| Crystal | System | Functional | Remark | Result |
|---|---|---|---|---|
| amorphous In-Ga-Zn oxide (In:Ga:Zn = 1:2:1) | Zn atom (with a share of the trapped electrons; neighbours O at 1.94, 1.97 and 2.00 Å; nearest metal Ga at 2.51 Å; 1.54 Å from the defect) at an O vacancy (charge 0; the missing O was bonded to 2 In and 1 Ga; nearest metals Zn at 1.5 Å, Ga at 1.8 Å, In at 2.2 Å, In at 2.4 Å and In at 3.7 Å) | LAK ΔSCF on r2SCAN geometries | not checked against measurements; a learned potential made the glass | Zn 2p core-level shift (CLS) from the mean Zn binding energy in the pristine film 0.22 eV |
| low-density amorphous InGaZnO₄ (4.75 g/cm³) | Zn atom (neighbours O at 1.90, 1.93 and 1.97 Å; H at 1.82 Å; nearest metal Zn at 2.80 Å; 1.82 Å from the defect) at an O vacancy holding two H (charge 0; as two H on metals; the missing O was bonded to 1 In and 3 Zn; nearest metals Zn at 1.8 Å, In at 1.9 Å, Zn at 2.0 Å, Zn at 3.2 Å and Zn at 3.2 Å) | r2SCAN ΔSCF | not checked against measurements; a learned potential made the glass; includes a lasting rearrangement of the glass | Zn 2p core-level shift (CLS) from the mean Zn binding energy in the pristine film 0.15 eV |
| amorphous In-Zn-O with In:Zn = 1:2 | Zn atom (with a share of the trapped electrons; neighbours O at 1.94, 1.98 and 2.02 Å; nearest metal Zn at 2.42 Å; 2.9 Å from the defect) at an O vacancy holding one H (charge -1; as H on metal; the missing O was bonded to 3 In and 2 Zn; nearest metals In at 1.8 Å, Zn at 2.1 Å, In at 2.3 Å, In at 2.8 Å and Zn at 2.9 Å) | r2SCAN ΔSCF | not checked against measurements; a learned potential made the glass; it may ionize in a larger cell; metals trap two of the electrons, and in HSE06 such forms are almost never as stable as charge +1; without the cell's charged background, about 0.2 eV higher per unit of positive charge | Zn 2p core-level shift (CLS) from the mean Zn binding energy in the pristine film -0.06 eV |
| non-crystalline In–Ga–Zn oxide with [In]:[Ga]:[Zn] = 1:1:4 | Zn atom (with a share of the trapped electrons; neighbours O at 2.03, 2.14, 2.21 and 2.49 Å; nearest metal Zn at 2.58 Å; 1.62 Å from the defect) at an O vacancy (charge 0; the missing O was bonded to 3 Zn; nearest metals Zn at 1.6 Å, Zn at 1.7 Å, Zn at 2.1 Å, Zn at 3.0 Å and Zn at 3.0 Å) | LAK ΔSCF on r2SCAN geometries | not checked against measurements; a learned potential made the glass | Zn 2p core-level shift (CLS) from the mean Zn binding energy in the pristine film -0.13 eV |
| amorphous Ga-Zn-O with Ga:Zn = 2:1 | Zn atom (neighbours O at 2.03, 2.03, 2.05, 2.06 and 2.11 Å; nearest metal Ga at 2.77 Å; 2.63 Å from the defect) at interstitial H (charge +1; as a hydroxyl; nearest metals Ga at 2.4 Å, Zn at 2.5 Å, Zn at 2.6 Å, Ga at 2.7 Å and Ga at 3.0 Å) | HSE06 ΔSCF on r2SCAN geometries | not checked against measurements; a learned potential made the glass; includes a lasting rearrangement of the glass; without the cell's charged background, about 0.2 eV higher per unit of positive charge | Zn 2p core-level shift (CLS) from the mean Zn binding energy in the pristine film -0.30 eV |
| amorphous Al2O3 on amorphous InGaZnO4 | Zn atom (bonded to 4 O at 1.83 to 2.08 Å; 4.0 Å from the defect's centre; 2.4 Å into the amorphous InGaZnO4 from the interface) at C on O's site with added H (charge +7; 4.6 Å into the amorphous InGaZnO4 from the interface) in a stack | r2SCAN ΔSCF on HSE06 geometries | atoms' shifts narrowly missed their lab check; one small model of the interface; includes a wider rearrangement of the stack; an unsure alignment; atoms move off their sites | Zn 2p core-level shift relative to the same atom in the defect-free structure 1.10 eV |
| amorphous Ga-Zn-O with Ga:Zn = 1:2 | Zn atom (with a share of the trapped electrons; neighbours O at 1.93, 1.98 and 1.99 Å; nearest metal Ga at 2.47 Å; 1.51 Å from the defect) at an O vacancy (charge 0; the missing O was bonded to 1 Ga and 2 Zn; nearest metals Ga at 1.5 Å, Zn at 1.5 Å, Zn at 2.1 Å, Ga at 3.2 Å and Zn at 3.4 Å) | r2SCAN ΔSCF | not checked against measurements; a learned potential made the glass | Zn 2p core-level shift (CLS) from the mean Zn binding energy in the pristine film 0.05 eV |
| amorphous In-Zn oxide (In:Zn = 1:5) | Zn atom (with a share of the trapped electrons; neighbours O at 1.97, 2.04 and 2.16 Å; nearest metal In at 2.61 Å; 3.68 Å from the defect) at an O vacancy holding one H (charge -1; as H on metal; the missing O was bonded to 2 In and 2 Zn; nearest metals Zn at 1.8 Å, In at 2.3 Å, In at 2.4 Å, Zn at 2.7 Å and Zn at 3.6 Å) | HSE06 ΔSCF on r2SCAN geometries | not checked against measurements; a learned potential made the glass; it may ionize in a larger cell; metals trap two of the electrons, and in HSE06 such forms are almost never as stable as charge +1; without the cell's charged background, about 0.2 eV higher per unit of positive charge | Zn 2p core-level shift (CLS) from the mean Zn binding energy in the pristine film -0.03 eV |
| non-crystalline In–Ga–Zn oxide with [In]:[Ga]:[Zn] = 1:3:6 | Zn atom (with a share of the trapped electrons; neighbours O at 1.98 and 2.07 Å; H at 1.69 Å; nearest metal Ga at 2.58 Å; 1.67 Å from the defect) at an O vacancy with one H 2.9 Å away (charge -1; as H on metal; the missing O was bonded to 1 Ga and 3 Zn; the metals nearest to the vacant site are Zn at 1.7 Å, Ga at 1.7 Å, Zn at 1.7 Å, Zn at 2.6 Å and Zn at 2.9 Å) | HSE06 ΔSCF on r2SCAN geometries | not checked against measurements; a learned potential made the glass; metals trap two of the electrons, and in HSE06 such forms are almost never as stable as charge +1; without the cell's charged background, about 0.2 eV higher per unit of positive charge | Zn 2p core-level shift (CLS) from the mean Zn binding energy in the pristine film 0.17 eV |
| amorphous Ga-Zn-O with Ga:Zn = 1:1 | Zn atom (neighbours O at 1.94, 1.95 and 2.13 Å; H at 1.64 Å; nearest metal Ga at 2.99 Å; 1.64 Å from the defect) at interstitial H (charge -1; as H on metal; nearest metals Zn at 1.6 Å, Zn at 1.6 Å, Ga at 2.7 Å, Ga at 3.0 Å and Ga at 3.4 Å) | HSE06 ΔSCF on r2SCAN geometries | not checked against measurements; a learned potential made the glass; usually not the lowest form at this charge; includes a lasting rearrangement of the glass; without the cell's charged background, about 0.2 eV higher per unit of positive charge | Zn 2p core-level shift (CLS) from the mean Zn binding energy in the pristine film 0.23 eV |
| non-crystalline In–Ga–Zn oxide with [In]:[Ga]:[Zn] = 1:3:2 | Zn atom (neighbours O at 1.91, 2.01 and 2.05 Å; H at 1.64 Å; nearest metal Ga at 3.00 Å; 1.64 Å from the defect) at an O vacancy with one H 2.1 Å away (charge -1; as H on metal; the missing O was bonded to 1 In, 1 Ga and 1 Zn; the metals nearest to the vacant site are Zn at 1.5 Å, Ga at 1.6 Å, In at 2.4 Å, Ga at 3.1 Å and Zn at 3.3 Å) | LAK ΔSCF on r2SCAN geometries | not checked against measurements; a learned potential made the glass; the structure isn't a minimum in HSE06; metals trap two of the electrons, and in HSE06 such forms are almost never as stable as charge +1; without the cell's charged background, about 0.2 eV higher per unit of positive charge | Zn 2p core-level shift (CLS) from the mean Zn binding energy in the pristine film -0.33 eV |
| non-crystalline In–Ga–Zn oxide with [In]:[Ga]:[Zn] = 2:1:2 | Zn atom (neighbours O at 1.94, 1.97, 1.98 and 2.00 Å; nearest metal Ga at 3.00 Å; 2.6 Å from the defect) at interstitial H (charge +1; as a hydroxyl; nearest metals Ga at 2.5 Å, Ga at 2.5 Å, Zn at 2.6 Å, In at 2.7 Å and In at 2.7 Å) | HSE06 ΔSCF on r2SCAN geometries | not checked against measurements; a learned potential made the glass; includes a lasting rearrangement of the glass; without the cell's charged background, about 0.2 eV higher per unit of positive charge | Zn 2p core-level shift (CLS) from the mean Zn binding energy in the pristine film -0.09 eV |